Computed values

Mo(N(CH3)2)4 adsorbed on Si-terminated tetragonal MoSi2(112) precovered with 4.8 I per nm², 1.65 nm² cell; rev-vdW-DF2 (remark: includes a transfer of charge that depends on the cell, and is probably overstated); longest intra-adsorbate Mo-N bond length: 1.95 angstrom; intramolecular C–N bond length of the adsorbed species: 1.46 angstrom